DFT results

## A15 Mo3Sn in #223, structure optimized with r2SCAN
PBEsol results
G/A (ballistic) across (001): 0.771 ×10¹⁵ S/m²
G/A (ballistic) across (110): 0.749 ×10¹⁵ S/m²
G/A (ballistic) across (111): 0.748 ×10¹⁵ S/m²

## Ba3Sn5 in Cmcm, r2SCAN structure, axes b < a < c
PBEsol results
G/A (ballistic) across (111): 0.191 ×10¹⁵ S/m²

## InNa2 in #20, structure optimized with r2SCAN, axes chosen so that b > c > a
PBEsol results
remark: its Fermi surface is small, so slight doping could change this greatly
G/A (ballistic) across (111): 0.0442 ×10¹⁵ S/m²

## PtSiY in #62, after r2SCAN structural relaxation, unit cell with b < a < c
r²SCAN + spin-orbit coupling results
G/A (ballistic) across (001): 0.325 ×10¹⁵ S/m²
G/A (ballistic) across (100): 0.317 ×10¹⁵ S/m²
G/A (ballistic) across (010): 0.580 ×10¹⁵ S/m²
G/A (ballistic) across (110): 0.517 ×10¹⁵ S/m²
G/A (ballistic) across (101): 0.326 ×10¹⁵ S/m²
G/A (ballistic) across (011): 0.538 ×10¹⁵ S/m²

## CuGeZr in #62, after r2SCAN structural relaxation, unit cell with b < a < c
PBEsol results
G/A (ballistic) across (001): 0.315 ×10¹⁵ S/m²
G/A (ballistic) across (100): 0.462 ×10¹⁵ S/m²
G/A (ballistic) across (010): 0.327 ×10¹⁵ S/m²
G/A (ballistic) across (110): 0.357 ×10¹⁵ S/m²
G/A (ballistic) across (101): 0.427 ×10¹⁵ S/m²
G/A (ballistic) across (011): 0.330 ×10¹⁵ S/m²

## BaCd2Pt in #63, structure optimized with r2SCAN, axes chosen so that b > c > a
PBEsol results
G/A (ballistic) across (001): 0.403 ×10¹⁵ S/m²
G/A (ballistic) across (100): 0.433 ×10¹⁵ S/m²
G/A (ballistic) across (010): 0.263 ×10¹⁵ S/m²
G/A (ballistic) across (110): 0.420 ×10¹⁵ S/m²
G/A (ballistic) across (101): 0.434 ×10¹⁵ S/m²
G/A (ballistic) across (011): 0.377 ×10¹⁵ S/m²

## palladium(II) selenide (PdSe) in #84, structure optimized with r2SCAN
r²SCAN + spin-orbit coupling results
remark: its Fermi surface is small, so slight doping could change this greatly; it has a gap, or nearly one, in some functional, so may be no metal
G/A (ballistic) across (001): 0.0177 ×10¹⁵ S/m²
G/A (ballistic) across (100): 0.0162 ×10¹⁵ S/m²
G/A (ballistic) across (110): 0.0162 ×10¹⁵ S/m²
G/A (ballistic) across (101): 0.0165 ×10¹⁵ S/m²
G/A (ballistic) across (111): 0.0163 ×10¹⁵ S/m²

## BaCu8P4 in I4/m, r2SCAN structure
LAK results
G/A (ballistic) across (001): 0.481 ×10¹⁵ S/m²
G/A (ballistic) across (100): 0.265 ×10¹⁵ S/m²
G/A (ballistic) across (110): 0.269 ×10¹⁵ S/m²
G/A (ballistic) across (101): 0.466 ×10¹⁵ S/m²
G/A (ballistic) across (111): 0.453 ×10¹⁵ S/m²

## Hf5In4Rh2 in #55, r2SCAN-relaxed structure, c < a < b
r²SCAN + spin-orbit coupling results
G/A (ballistic) across (111): 0.329 ×10¹⁵ S/m²

## orthorhombic platinum monogermanide, after r2SCAN structural relaxation, unit cell with b < a < c
LAK results
G/A (ballistic) across (001): 0.381 ×10¹⁵ S/m²
G/A (ballistic) across (100): 0.389 ×10¹⁵ S/m²
G/A (ballistic) across (010): 0.425 ×10¹⁵ S/m²
G/A (ballistic) across (110): 0.426 ×10¹⁵ S/m²
G/A (ballistic) across (101): 0.405 ×10¹⁵ S/m²
G/A (ballistic) across (011): 0.423 ×10¹⁵ S/m²

## Cu3Sn in #194
TASK results
remark: not checked against measurements
G/A (ballistic) across (0001): 0.716 ×10¹⁵ S/m²
G/A (ballistic) across (10-10): 0.739 ×10¹⁵ S/m²
G/A (ballistic) across (11-20): 0.759 ×10¹⁵ S/m²
G/A (ballistic) across (10-11): 0.769 ×10¹⁵ S/m²
⟨G/A⟩ in the ballistic limit, averaged over all plane normals: 0.758 ×10¹⁵ S/m²

## Ge4Na3Pt4 in #217, structure optimized with r2SCAN
LAK results
G/A (ballistic) across (001): 0.298 ×10¹⁵ S/m²
G/A (ballistic) across (110): 0.296 ×10¹⁵ S/m²
G/A (ballistic) across (111): 0.307 ×10¹⁵ S/m²